crystal & system & functional & Bader charge on the adsorbate (net) [e] & work function change upon adsorption at one adsorbate per 1.61 nm² [eV] & largest harmonic frequency of the adsorbed species [cm-1] \\
\hline
Ru(Me-amd)2(CO) adsorbed on Al-terminated RuAl(100) & Me-amd: N,N'-dimethylacetamidinate & rev-vdW-DF2 & -2.39 & -0.52 & 3087 \\